First-principles data

Crystal & Case & Theory & Remark & Result \\
\hline
aqueous cleavage of the Si-O bond of Si(OSi(OH)3)(OH)2-OSi(OH)3 (a cluster model of SiO2) by HF with H3O⁺ & explicit solvation by 3 extra waters, 1 molar etchant in preassociated form, associative channel & PBE0-D3(BJ)/SMD//B3LYP-D4 & this method missed its lab check & Gibbs energy of the reactant complex relative to the separated reactants (25 °C) 8.2 kJ/mol; Gibbs energy of the first transition state relative to the separated reactants (Si-F forms and H transfer, 25 °C) 54.0 kJ/mol; Gibbs energy of the first intermediate relative to the separated reactants (adduct, 25 °C) 25.4 kJ/mol; Gibbs energy of the second intermediate relative to the separated reactants (adduct, 25 °C) 45.0 kJ/mol; Gibbs energy of the third intermediate relative to the separated reactants (adduct, 25 °C) 39.8 kJ/mol; Gibbs energy of the fourth transition state relative to the separated reactants (Si-O breaks, 25 °C) 41.7 kJ/mol \\
aqueous cleavage of the Si-O bond of Si(OH)2-O in the ring Si(OH)2O(SiH2O)3 (a cluster model of SiO2) by water & +3 explicit H2O, pure H2O, associative & ωB97M-V/C-PCM//B3LYP-D4 & this method missed its lab check & Gibbs energy of the reactant complex relative to the separated reactants (25 °C) 13.4 kJ/mol; Gibbs energy of the first transition state relative to the separated reactants (Si-O forms, 25 °C) 54.4 kJ/mol; Gibbs energy of the first intermediate relative to the separated reactants (adduct, 25 °C) 53.8 kJ/mol; Gibbs energy of the second intermediate relative to the separated reactants (adduct, 25 °C) 95.9 kJ/mol; Gibbs energy of the product complex relative to the separated reactants (25 °C) 33.1 kJ/mol \\
the aqueous cleavage of the Ta-N bond of TaO(OH)2-NHTaO(OH)2 (a cluster model of the oxidised surface of a nitride of Ta) by F⁻ & 3 further explicit waters, etchant at 1 mol/L, a path on which the metal first binds the new group & ωB97M-V/SMD//B3LYP-D4 & this method missed its lab check; includes the metal's uptake of water; the metal may hold too few waters; forms with a further bridge, which can be much lower, were left out & Gibbs energy of the reactant complex relative to the separated reactants (25 °C) -71.9 kJ/mol; Gibbs energy of the first transition state relative to the separated reactants (Ta-F forms and H transfer, 25 °C) -60.0 kJ/mol; Gibbs energy of the intermediate relative to the separated reactants (with the bond whole and a new group other than water on the metal, 25 °C) -148.6 kJ/mol; Gibbs energy of the second transition state relative to the separated reactants (Ta-N breaks, 25 °C) -99.0 kJ/mol; Gibbs energy of the product complex relative to the separated reactants (25 °C) -167.8 kJ/mol \\
aqueous-phase rupture of the Ge–O linkage in Ge(OH)3-OSi(OH)3, a cluster mimicking the oxide on SiGe, by the OH⁻ anion & microsolvated by 3 extra waters, 1 mol/L etchant, associative route & LC-ωPBE-D3(BJ)/SMD//B3LYP-D4 & this method missed its lab check & Gibbs energy of the reactant complex relative to the separated reactants (25 °C) -19.9 kJ/mol; Gibbs energy of the first transition state relative to the separated reactants (Ge-O forms and H transfer, 25 °C) -3.5 kJ/mol; Gibbs energy of the intermediate relative to the separated reactants (adduct, 25 °C) -28.1 kJ/mol; Gibbs energy of the second transition state relative to the separated reactants (Ge-O breaks, 25 °C) 3.3 kJ/mol; Gibbs energy of the product complex relative to the separated reactants (25 °C) -11.6 kJ/mol \\
aqueous cleavage of the Ga-O bond of Ga(OH)2(H2O)-OIn(OH)2(H2O) (a cluster model of an oxide of In, Ga, Zn or Sn, such as IGZO or ITO) by oxalic acid & plus 3 explicit H2O, etchant conc. 1 M, route beginning with attachment of the incoming group to the metal & ωB97M-V/C-PCM//B3LYP-D4 & this method missed its lab check; includes the metal's uptake of water; the metal may hold too few waters; forms with a further bridge, which can be much lower, were left out & Gibbs energy of the reactant complex relative to the separated reactants (25 °C) 14.3 kJ/mol; Gibbs energy of the first transition state relative to the separated reactants (Ga-O forms, 25 °C) 48.6 kJ/mol; Gibbs energy of the first intermediate relative to the separated reactants (with the bond whole and a new group other than water on the metal, 25 °C) -42.2 kJ/mol; Gibbs energy of the second transition state relative to the separated reactants (2 H transfers, 25 °C) -13.2 kJ/mol; Gibbs energy of the second intermediate relative to the separated reactants (with the bond whole and a new group other than water on the metal, 25 °C) -13.2 kJ/mol; Gibbs energy of the third transition state relative to the separated reactants (Ga-O breaks, 25 °C) 8.0 kJ/mol \\
aqueous Si–N bond cleavage in Si(NHSiH3)(OH)2-NHSiH3 (Si3N4 cluster model) by H2O with the assistance of H3PO4 & microsolvated by 3 extra waters, 1 mol/L etchant, associative route & PBE0-D3(BJ)/SMD//B3LYP-D4 & this method missed its lab check & Gibbs energy of the reactant complex relative to the separated reactants (25 °C) 12.8 kJ/mol; Gibbs energy of the first transition state relative to the separated reactants (Si-O forms, 25 °C) 50.3 kJ/mol; Gibbs energy of the first intermediate relative to the separated reactants (adduct, 25 °C) 33.3 kJ/mol; Gibbs energy of the second intermediate relative to the separated reactants (adduct, 25 °C) 28.0 kJ/mol; Gibbs energy of the third transition state relative to the separated reactants (H transfer, 25 °C) 32.0 kJ/mol; Gibbs energy of the third intermediate relative to the separated reactants (adduct, 25 °C) 4.8 kJ/mol \\
aqueous Si–N bond cleavage in Si(OH)3-NH2 (Si3N4 cluster model) by H2O with the assistance of NH3 & microsolvated by 3 extra waters, 1 mol/L etchant, associative route & PBE0-D3(BJ)/SMD//B3LYP-D4 & this method missed its lab check & Gibbs energy of the reactant complex relative to the separated reactants (25 °C) 16.8 kJ/mol; Gibbs energy of the first transition state relative to the separated reactants (Si-O forms and H transfer, 25 °C) 43.0 kJ/mol; Gibbs energy of the first intermediate relative to the separated reactants (adduct, 25 °C) 14.3 kJ/mol; Gibbs energy of the second intermediate relative to the separated reactants (adduct, 25 °C) -2.0 kJ/mol; Gibbs energy of the third transition state relative to the separated reactants (Si-N breaks, 25 °C) 9.8 kJ/mol; Gibbs energy of the product complex relative to the separated reactants (25 °C) -42.2 kJ/mol \\
aqueous reaction between HF and Si(OH)3-CH(SiH3)2 (a cluster analogue of SiC or SiCO) that breaks the Si–C linkage & microsolvated by 3 extra waters, 1 mol/L etchant, associative route & ωB97M-V/C-PCM//B3LYP-D4 & this method missed its lab check & Gibbs energy of the reactant complex relative to the separated reactants (25 °C) 18.1 kJ/mol; Gibbs energy of the first transition state relative to the separated reactants (Si-F forms, 25 °C) 68.4 kJ/mol; Gibbs energy of the intermediate relative to the separated reactants (adduct, 25 °C) 62.4 kJ/mol; Gibbs energy of the second transition state relative to the separated reactants (Si-C breaks and 2 H transfers, 25 °C) 145.3 kJ/mol; Gibbs energy of the product complex relative to the separated reactants (25 °C) -76.3 kJ/mol \\
aqueous cleavage of the Si-O bond of Si(CH3)3-OSi(OH)3 (a cluster model of a silylated oxide or low-k film) by H2O2 (keeping its O-O bond) & microsolvated by 3 extra waters, 1 mol/L etchant, associative route & LC-ωPBE-D3(BJ)/SMD//B3LYP-D4 & this method missed its lab check & Gibbs energy of the reactant complex relative to the separated reactants (25 °C) 20.3 kJ/mol; Gibbs energy of the intermediate relative to the separated reactants (adduct, 25 °C) 140.8 kJ/mol; Gibbs energy of the product complex relative to the separated reactants (25 °C) 43.2 kJ/mol \\
aqueous cleavage of the Si-H bond of Si(OSiH3)3-H (a cluster model of silicon's native oxide) by water (helped by ethylenediamine) & microsolvated by 3 extra waters, 1 mol/L etchant, associative route & LC-ωPBE-D3(BJ)/SMD//B3LYP-D4 & this method missed its lab check & Gibbs energy of the reactant complex relative to the separated reactants (25 °C) 28.5 kJ/mol; Gibbs energy of the first transition state relative to the separated reactants (Si-O forms and H transfer, 25 °C) 50.8 kJ/mol; Gibbs energy of the intermediate relative to the separated reactants (adduct, 25 °C) 28.3 kJ/mol; Gibbs energy of the second transition state relative to the separated reactants (Si-H breaks and 2 H transfers, 25 °C) 65.6 kJ/mol; Gibbs energy of the product complex relative to the separated reactants (25 °C) -76.4 kJ/mol \\
aqueous Si–N bond cleavage in Si(NHSiH3)2F-NHSiH3 (Si3N4 cluster model) by H2O with the assistance of NH3 & microsolvated by 3 extra waters, 1 mol/L etchant, associative route & LC-ωPBE-D3(BJ)/SMD//B3LYP-D4 & this method missed its lab check & Gibbs energy of the reactant complex relative to the separated reactants (25 °C) 32.8 kJ/mol; Gibbs energy of the first transition state relative to the separated reactants (Si-O forms and H transfer, 25 °C) 52.5 kJ/mol; Gibbs energy of the first intermediate relative to the separated reactants (adduct, 25 °C) 18.2 kJ/mol; Gibbs energy of the second transition state relative to the separated reactants (H transfer, 25 °C) 33.2 kJ/mol; Gibbs energy of the second intermediate relative to the separated reactants (adduct, 25 °C) 15.2 kJ/mol; Gibbs energy of the third transition state relative to the separated reactants (Si-N breaks, 25 °C) 21.0 kJ/mol \\
GeH2F-GeH3 + HF reaction in water (Ge-Ge cleavage, Ge cluster model) & microsolvated by 3 extra waters, 1 mol/L etchant, associative route & r2SCAN-D4/SMD//B3LYP-D4 & this method missed its lab check & Gibbs energy of the reactant complex relative to the separated reactants (25 °C) 24.1 kJ/mol; Gibbs energy of the intermediate relative to the separated reactants (adduct, 25 °C) 37.5 kJ/mol; Gibbs energy of the second transition state relative to the separated reactants (Ge-Ge breaks and H transfer, 25 °C) 129.3 kJ/mol; Gibbs energy of the product complex relative to the separated reactants (25 °C) 14.6 kJ/mol \\
Ge–Si oxidation by HO2⁻(aq) in SiGe modeled as the Ge(OH)2F-SiH3 cluster & stepwise oxidative pathway, 1 M etchant, 3 added explicit waters & ωB97M-V/SMD//B3LYP-D4 & this method missed its lab check & Gibbs energy of the reactant complex relative to the separated reactants (25 °C) -7.5 kJ/mol; Gibbs energy of the first intermediate relative to the separated reactants (adduct, 25 °C) -27.6 kJ/mol; Gibbs energy of the second transition state relative to the separated reactants (Si-O forms and Ge-O breaks, 25 °C) 8.0 kJ/mol; Gibbs energy of the second intermediate relative to the separated reactants (with the bond whole, 25 °C) -7.1 kJ/mol; Gibbs energy of the third transition state relative to the separated reactants (Ge-Si breaks, 25 °C) -3.8 kJ/mol; Gibbs energy of the third intermediate relative to the separated reactants (with the bond broken and nothing in its place, 25 °C) -81.0 kJ/mol \\
wet-chemical oxidation of the Si-H bond in a Si(GeH3)3-H cluster representing SiGe by aqueous HO2⁻ & stepwise oxidative pathway, 1 M etchant, 3 added explicit waters & LC-ωPBE-D3(BJ)/SMD//B3LYP-D4 & this method missed its lab check & Gibbs energy of the reactant complex relative to the separated reactants (25 °C) 18.3 kJ/mol; Gibbs energy of the first transition state relative to the separated reactants (Si-O forms, 25 °C) 43.6 kJ/mol; Gibbs energy of the intermediate relative to the separated reactants (adduct, 25 °C) 30.5 kJ/mol; Gibbs energy of the second transition state relative to the separated reactants (H-O forms, Si-H breaks and O-O breaks, 25 °C) 120.9 kJ/mol; Gibbs energy of the product complex relative to the separated reactants (25 °C) -409.2 kJ/mol \\
H3O⁺-mediated hydrolysis of the Si–C bond of the SiC or SiCO model cluster Si(CH2SiH3)(OH)2-CH2SiH3 in water & 3 extra explicit H2O, [etchant] = 1 M, direct route, no adduct & ωB97M-V/SMD//B3LYP-D4 & this method missed its lab check; probably too high, as the hydronium must stay beside the bond & Gibbs energy of the reactant complex relative to the separated reactants (25 °C) 29.4 kJ/mol; Gibbs energy of the first transition state relative to the separated reactants (H transfer, 25 °C) 158.2 kJ/mol; Gibbs energy of the intermediate relative to the separated reactants (with the bond whole, 25 °C) 126.8 kJ/mol; Gibbs energy of the product complex relative to the separated reactants (25 °C) -43.3 kJ/mol \\
OH⁻ attack in aqueous solution that breaks the Si–Si bond of SiH(OH)-Si on a (100)-type edge of a ten-atom silicon cage passivated with hydrogen & microsolvated by 3 extra waters, 1 mol/L etchant, associative route & ωB97M-V/SMD//B3LYP-D4 & this method missed its lab check & Gibbs energy of the reactant complex relative to the separated reactants (25 °C) -20.4 kJ/mol; Gibbs energy of the first transition state relative to the separated reactants (Si-O forms and H transfer, 25 °C) 36.6 kJ/mol; Gibbs energy of the first intermediate relative to the separated reactants (adduct, 25 °C) -1.1 kJ/mol; Gibbs energy of the second transition state relative to the separated reactants (Si-Si breaks, 25 °C) 17.3 kJ/mol; Gibbs energy of the second intermediate relative to the separated reactants (with the bond broken and a new group on the center, 25 °C) -25.0 kJ/mol; Gibbs energy of the third transition state relative to the separated reactants (H transfer, 25 °C) -8.6 kJ/mol \\
the aqueous cleavage of the B-O bond of [B(OH)2F-OSiH3]⁻ (a cluster model of borosilicate glass) by OH⁻ & 3 further explicit waters, etchant at 1 mol/L, dissociative path & LC-ωPBE-D3(BJ)/SMD//B3LYP-D4 & this method missed its lab check; continuum solvation is poor at so high a charge & Gibbs energy of the reactant complex relative to the separated reactants (25 °C) 38.0 kJ/mol; Gibbs energy of the first transition state relative to the separated reactants (B-O breaks, 25 °C) 86.2 kJ/mol; Gibbs energy of the intermediate relative to the separated reactants (with the bond broken and nothing in its place, 25 °C) 49.4 kJ/mol; Gibbs energy of the second transition state relative to the separated reactants (B-O forms and 2 H transfers, 25 °C) 90.8 kJ/mol; Gibbs energy of the product complex relative to the separated reactants (25 °C) 13.3 kJ/mol \\
the aqueous cleavage of the Ge-H bond of GeH2(GeH3)-H (a cluster model of germanium) by HF2⁻ & 3 further explicit waters, etchant at 1 mol/L, direct path with no adduct & PBE0-D3(BJ)/SMD//B3LYP-D4 & this method missed its lab check & Gibbs energy of the reactant complex relative to the separated reactants (25 °C) 29.6 kJ/mol; Gibbs energy of the transition state relative to the separated reactants (Ge-F forms, Ge-H breaks and H transfer, 25 °C) 130.9 kJ/mol; Gibbs energy of the product complex relative to the separated reactants (25 °C) 36.8 kJ/mol \\
cleavage of the Si–Br bond by water, assisted by HF, in the SiH2(SiH3)–Br cluster model of halogen-etched silicon in aqueous solution & microsolvated by 3 extra waters, 1 mol/L etchant, associative route & ωB97M-V/SMD//B3LYP-D4 & this method missed its lab check & Gibbs energy of the reactant complex relative to the separated reactants (25 °C) 27.4 kJ/mol; Gibbs energy of the intermediate relative to the separated reactants (adduct, 25 °C) 12.2 kJ/mol; Gibbs energy of the second transition state relative to the separated reactants (Si-Br breaks and 2 H transfers, 25 °C) 17.2 kJ/mol; Gibbs energy of the product complex relative to the separated reactants (25 °C) 0.2 kJ/mol \\
aqueous cleavage of the Si-O bond of Si(OH)2-O in the ring Si(OH)2O(Si(OH)2O)2 (a cluster model of strained SiO2) by HF & microsolvated by 3 extra waters, 1 mol/L etchant, associative route & r2SCAN-D4/SMD//B3LYP-D4 & this method missed its lab check & Gibbs energy of the reactant complex relative to the separated reactants (25 °C) 2.5 kJ/mol; Gibbs energy of the first transition state relative to the separated reactants (Si-F forms and H transfer, 25 °C) 37.9 kJ/mol; Gibbs energy of the intermediate relative to the separated reactants (adduct, 25 °C) 28.4 kJ/mol; Gibbs energy of the second transition state relative to the separated reactants (Si-O breaks and H transfer, 25 °C) 31.3 kJ/mol; Gibbs energy of the product complex relative to the separated reactants (25 °C) -8.9 kJ/mol \\
the aqueous cleavage of the Ge-S bond of Ge(OH)3-SGeH3 (a cluster model of sulfur-passivated germanium) by water & 3 further explicit waters, in pure water, associative path & LC-ωPBE-D3(BJ)/SMD//B3LYP-D4 & this method missed its lab check & Gibbs energy of the reactant complex relative to the separated reactants (25 °C) 15.0 kJ/mol; Gibbs energy of the first transition state relative to the separated reactants (Ge-O forms and 2 H transfers, 25 °C) 70.6 kJ/mol; Gibbs energy of the intermediate relative to the separated reactants (adduct, 25 °C) 74.3 kJ/mol; Gibbs energy of the second transition state relative to the separated reactants (Ge-S breaks, 25 °C) 93.7 kJ/mol; Gibbs energy of the product complex relative to the separated reactants (25 °C) 30.8 kJ/mol \\
the aqueous cleavage of the Si-N bond of Si(NHSiH3)3-NH2 (a cluster model of silicon nitride) by H2SO4 & 3 further explicit waters, etchant at 1 mol/L, its parts already together, associative path & ωB97M-V/C-PCM//B3LYP-D4 & this method missed its lab check & Gibbs energy of the reactant complex relative to the separated reactants (25 °C) -42.5 kJ/mol; Gibbs energy of the first intermediate relative to the separated reactants (adduct, 25 °C) -1.3 kJ/mol; Gibbs energy of the second transition state relative to the separated reactants (2 H transfers, 25 °C) 7.5 kJ/mol; Gibbs energy of the second intermediate relative to the separated reactants (adduct, 25 °C) -47.3 kJ/mol; Gibbs energy of the third transition state relative to the separated reactants (Si-N breaks, 25 °C) -30.5 kJ/mol; Gibbs energy of the product complex relative to the separated reactants (25 °C) -103.6 kJ/mol \\
the aqueous cleavage of the Ge-Sn bond of GeH2(OH)-SnH3 (a cluster model of GeSn) by HF2⁻ & 3 further explicit waters, etchant at 1 mol/L, direct path with no adduct & ωB97M-V/SMD//B3LYP-D4 & this method missed its lab check & Gibbs energy of the reactant complex relative to the separated reactants (25 °C) 24.9 kJ/mol; Gibbs energy of the first intermediate relative to the separated reactants (with the bond broken and a new group on the center, 25 °C) 89.6 kJ/mol; Gibbs energy of the second transition state relative to the separated reactants (Ge-F forms and H transfer, 25 °C) 91.2 kJ/mol; Gibbs energy of the second intermediate relative to the separated reactants (with the bond broken and a new group on the center, 25 °C) 90.6 kJ/mol; Gibbs energy of the third transition state relative to the separated reactants (H transfer, 25 °C) 105.5 kJ/mol; Gibbs energy of the product complex relative to the separated reactants (25 °C) 9.9 kJ/mol \\
Si(GeH3)(SiH3)2-H + HF2⁻ (aqueous Si-H cleavage, SiGe cluster model) & 3 extra explicit H2O, [etchant] = 1 M, direct route, no adduct & r2SCAN-D4/SMD//B3LYP-D4 & this method missed its lab check & Gibbs energy of the reactant complex relative to the separated reactants (25 °C) 31.0 kJ/mol; Gibbs energy of the transition state relative to the separated reactants (Si-F forms, Si-H breaks and H transfer, 25 °C) 85.6 kJ/mol; Gibbs energy of the product complex relative to the separated reactants (25 °C) -27.3 kJ/mol \\
the aqueous cleavage of the Si-O bond of Si(CH3)3-OSi(OH)3 (a cluster model of a silylated oxide or low-k film) by NH2O⁻ & 3 further explicit waters, etchant at 1 mol/L, associative path & PBE0-D3(BJ)/SMD//B3LYP-D4 & this method missed its lab check & Gibbs energy of the reactant complex relative to the separated reactants (25 °C) -28.3 kJ/mol; Gibbs energy of the first transition state relative to the separated reactants (Si-O forms, 25 °C) 74.0 kJ/mol; Gibbs energy of the intermediate relative to the separated reactants (adduct, 25 °C) 52.2 kJ/mol; Gibbs energy of the second transition state relative to the separated reactants (Si-O breaks, 25 °C) 68.9 kJ/mol; Gibbs energy of the product complex relative to the separated reactants (25 °C) 10.8 kJ/mol \\
aqueous oxidation of the Si-H bond of Si(BH3⁻)(SiH3)(OH)-H (a cluster model of silicon with boron) by HO2⁻ & stepwise oxidative pathway, 1 M etchant, 3 added explicit waters & LC-ωPBE-D3(BJ)/SMD//B3LYP-D4 & this method missed its lab check; continuum solvation is poor at so high a charge & Gibbs energy of the reactant complex relative to the separated reactants (25 °C) 19.5 kJ/mol; Gibbs energy of the first transition state relative to the separated reactants (Si-O forms, 25 °C) 46.1 kJ/mol; Gibbs energy of the intermediate relative to the separated reactants (adduct, 25 °C) 42.9 kJ/mol; Gibbs energy of the second transition state relative to the separated reactants (H-O forms, Si-H breaks, O-O breaks and H transfer, 25 °C) 116.7 kJ/mol; Gibbs energy of the product complex relative to the separated reactants (25 °C) -422.0 kJ/mol \\
aluminum–oxygen bond rupture by the combined action of HF and H3O⁺ in water for the Al(OH)2(H2O)–OSi(OH)3 cluster representing aluminum silicate & pathway with the new ligand coordinating to the metal first, 3 additional explicit waters, preformed etchant complex at 1 mol/L & PBE0-D3(BJ)/SMD//B3LYP-D4 & this method missed its lab check; includes the metal's uptake of water; the metal may hold too few waters; forms with a further bridge, which can be much lower, were left out & Gibbs energy of the reactant complex relative to the separated reactants (25 °C) -46.5 kJ/mol; Gibbs energy of the first transition state relative to the separated reactants (Al-F forms and H transfer, 25 °C) -9.3 kJ/mol; Gibbs energy of the first intermediate relative to the separated reactants (with the bond whole and a new group other than water on the metal, 25 °C) -86.9 kJ/mol; Gibbs energy of the second transition state relative to the separated reactants (2 H transfers, 25 °C) -51.4 kJ/mol; Gibbs energy of the second intermediate relative to the separated reactants (with the bond whole and a new group other than water on the metal, 25 °C) -56.5 kJ/mol; Gibbs energy of the third transition state relative to the separated reactants (Al-O breaks, 25 °C) -23.4 kJ/mol \\
aqueous Si(OH)3-CH2SiH3 + HF2⁻ reaction (Si-C bond broken, SiC or SiCO cluster model) & no further explicit waters, etchant at 1 mol/L, associative path & ωB97M-V/C-PCM//B3LYP-D4 & this method missed its lab check; with so few waters the separated reactants lie too high, so the etchant seems too reactive & Gibbs energy of the reactant complex relative to the separated reactants (25 °C) -2.3 kJ/mol; Gibbs energy of the first transition state relative to the separated reactants (Si-F forms, 25 °C) 41.9 kJ/mol; Gibbs energy of the intermediate relative to the separated reactants (adduct, 25 °C) 23.0 kJ/mol; Gibbs energy of the second transition state relative to the separated reactants (Si-C breaks and H transfer, 25 °C) 121.8 kJ/mol; Gibbs energy of the product complex relative to the separated reactants (25 °C) -101.0 kJ/mol \\
cleavage by aqueous OH⁻ of the P–O bond in the PSG cluster model PO(OH)2-OSi(OH)3 & 3 extra explicit H2O, [etchant] = 1 M, direct route, no adduct & PBE0-D3(BJ)/SMD//B3LYP-D4 & this method missed its lab check & Gibbs energy of the reactant complex relative to the separated reactants (25 °C) -97.9 kJ/mol; Gibbs energy of the transition state relative to the separated reactants (P-O forms, P-O breaks and H transfer, 25 °C) 35.7 kJ/mol; Gibbs energy of the product complex relative to the separated reactants (25 °C) -95.4 kJ/mol \\
the aqueous cleavage of the Si-H bond of SiH(SiH3)2-H (a cluster model of silicon) by OH⁻ & no further explicit waters, etchant at 1 mol/L, associative path & DLPNO-CCSD(T)/CBS//B3LYP-D4 plus ωB97M-V/SMD solvation & this method missed its lab check; with so few waters the separated reactants lie too high, so the etchant seems too reactive & Gibbs energy of the reactant complex relative to the separated reactants (25 °C) 19.2 kJ/mol; Gibbs energy of the first transition state relative to the separated reactants (Si-O forms, 25 °C) 30.1 kJ/mol; Gibbs energy of the intermediate relative to the separated reactants (adduct, 25 °C) -10.7 kJ/mol; Gibbs energy of the second transition state relative to the separated reactants (Si-H breaks and H transfer, 25 °C) 29.9 kJ/mol; Gibbs energy of the product complex relative to the separated reactants (25 °C) -75.5 kJ/mol \\
the aqueous cleavage of the Si-N bond of Si(NH2)3-NHSi(OH)3 (a cluster model of silicon nitride) by water (helped by H3PO4) & 3 further explicit waters, etchant at 1 mol/L, associative path & ωB97M-V/SMD//B3LYP-D4 & this method missed its lab check & Gibbs energy of the reactant complex relative to the separated reactants (25 °C) -21.8 kJ/mol; Gibbs energy of the first transition state relative to the separated reactants (Si-O forms, 25 °C) 5.9 kJ/mol; Gibbs energy of the first intermediate relative to the separated reactants (adduct, 25 °C) -32.7 kJ/mol; Gibbs energy of the second intermediate relative to the separated reactants (adduct, 25 °C) -75.6 kJ/mol; Gibbs energy of the third transition state relative to the separated reactants (2 H transfers, 25 °C) -26.3 kJ/mol; Gibbs energy of the third intermediate relative to the separated reactants (adduct, 25 °C) -53.0 kJ/mol \\
aqueous MoO2(OH)-OMoO2OH + F⁻ reaction (Mo–O cleavage, MoO3 cluster model) & plus 3 explicit H2O, etchant conc. 1 M, route beginning with attachment of the incoming group to the metal & PBE0-D3(BJ)/SMD//B3LYP-D4 & this method missed its lab check; includes the metal's uptake of water; the metal may hold too few waters; forms with a further bridge, which can be much lower, were left out & Gibbs energy of the reactant complex relative to the separated reactants (25 °C) -44.6 kJ/mol; Gibbs energy of the first transition state relative to the separated reactants (Mo-F forms and H transfer, 25 °C) -18.5 kJ/mol; Gibbs energy of the intermediate relative to the separated reactants (with the bond whole and a new group other than water on the metal, 25 °C) -35.0 kJ/mol; Gibbs energy of the product complex relative to the separated reactants (25 °C) -29.2 kJ/mol \\